Calculated properties

We ran GGA-PBEsol on a neutral vacant arsenic site (site 1 of 2) in monoclinic Al6PAs2Sb3 (Pm, no. 6) (periodic cell with 48 atoms) (remark: doubtful) and found that its net spin magnetization integrated over the cell is 0.250 Bohr magnetons and its largest atomic spin magnetic moment is 0.019 Bohr magnetons.

We ran GGA-PBEsol on a cadmium dopant on an indium site in a sheet of ordered In0.5Ga0.5Se (Cd doping level: 25%) (remark: doubtful: the moment doesn't fit the electron count, so bands are partly filled on this k-mesh) and found that its net spin magnetization integrated over the cell is 0.875 Bohr magnetons and its largest atomic spin magnetic moment is 0.091 Bohr magnetons.

When a lead dopant on a gallium site (site 2 of 4) in monoclinic In4Ga4SSe7 (Pm, no. 6) (Pb doping level: 12.5%) is calculated with PBE+D3(BJ) (remark: doubtful: the moment doesn't fit the electron count, so bands are partly filled on this k-mesh), the net spin magnetization integrated over the cell is 0.559 Bohr magnetons and the largest atomic spin magnetic moment is 0.073 Bohr magnetons.

When a neutral vacant potassium site (site 2 of 2) in monoclinic K2WO4 (C2/m, no. 12) (periodic cell with 28 atoms) is calculated with GGA-PBEsol, the net spin magnetization integrated over the cell is 1 Bohr magnetons and the largest atomic spin magnetic moment is 0.101 Bohr magnetons.

We ran HSE06 on a neutral vacant tellurium site (next to 4 Ca and 2 Pb) in tetragonal CaPbTe2 (P4/mmm, no. 123) (periodic cell with 32 atoms) and found that its net spin magnetization integrated over the cell is 0.000 Bohr magnetons and its largest atomic spin magnetic moment is 0.000 Bohr magnetons.

We ran GGA-PBE on a neutral Ga vacancy (next to 4 As) in Ga2AlAs2Sb (Imm2) (30-atom cell) (remark: doubtful: the moment doesn't fit the electron count, so bands are partly filled on this k-mesh) and found that its net spin magnetization integrated over the cell is 0.749 Bohr magnetons and its largest atomic spin magnetic moment is 0.036 Bohr magnetons.

We ran PBE+D3(BJ) on Cl substituting for Se (next to 3 Ga) in In3GaTe2Se2 (P3m1) (1 in 8) (remark: doubtful: the moment doesn't fit the electron count, so bands are partly filled on this k-mesh) and found that its net spin magnetization integrated over the cell is 0.556 Bohr magnetons and its largest atomic spin magnetic moment is 0.042 Bohr magnetons.

When a neutral vacant aluminum site (next to 4 As) in orthorhombic ordered AlP0.25As0.75 (Pmm2, no. 25) (biaxial ε∥ = -2.4% on (001), 32 atoms/cell) is calculated with LDA (remark: doubtful), the net spin magnetization integrated over the cell is 0.000 Bohr magnetons and the largest atomic spin magnetic moment is 0.000 Bohr magnetons.

We ran r²SCAN on a neutral vacant germanium site (site 2 of 5) in hexagonal Ge5Si (P63mc, no. 186) (periodic cell with 36 atoms) (remark: doubtful: the moment doesn't fit the electron count, so bands are partly filled on this k-mesh) and found that its net spin magnetization integrated over the cell is 0.614 Bohr magnetons and its largest atomic spin magnetic moment is 0.178 Bohr magnetons.

We ran LDA on a neutral vacant germanium site in monoclinic Mg2GeSiN4 (P21, no. 4) (periodic cell with 32 atoms) and found that its net spin magnetization integrated over the cell is 2 Bohr magnetons.

When an aluminum dopant on a silicon site in trigonal ordered Ge1.5Si1.5N4 (P31c, no. 159) (on 1 of 6 sublattice sites) is calculated with GGA-PBE (remark: doubtful: the moment doesn't fit the electron count, so bands are partly filled on this k-mesh), the net spin magnetization integrated over the cell is 0.500 Bohr magnetons and the largest atomic spin magnetic moment is 0.082 Bohr magnetons.

We ran GGA-PBEsol on a zinc dopant on an indium site (site 3 of 3) in rhombohedral ordered In1.5Ga0.5O3 (R3, no. 146) (on 1 of 12 sublattice sites) and found that its net spin magnetization integrated over the cell is 0.999 Bohr magnetons and its largest atomic spin magnetic moment is 0.099 Bohr magnetons.

We ran mBJ on a nitrogen dopant on an oxygen site (site 2 of 4) in rhombohedral CdZn2O3 (R3, no. 146) (N doping level: 4.17%) and found that its net spin magnetization integrated over the cell is 1 Bohr magnetons and its largest atomic spin magnetic moment is 0.474 Bohr magnetons.

When N substituting for O (next to 1 Al, 1 Cd and 2 In) in CdInAlO4 (Imma) (1 in 16) is calculated with mBJ, the net spin magnetization integrated over the cell is 1 Bohr magnetons and the largest atomic spin magnetic moment is 0.550 Bohr magnetons.

We ran LDA on a neutral vacant lithium site (4-fold site) in α-LiH2N (periodic cell with 32 atoms) and found that its net spin magnetization integrated over the cell is 0.998 Bohr magnetons and its largest atomic spin magnetic moment is 0.071 Bohr magnetons.

When an arsenic dopant on a sulfur site (site 1 of 2) in monoclinic Zn3S2Se (P21, no. 4) (on 1 of 8 sublattice sites) is calculated with SCAN (remark: doubtful), the net spin magnetization integrated over the cell is 0.333 Bohr magnetons and the largest atomic spin magnetic moment is 0.086 Bohr magnetons.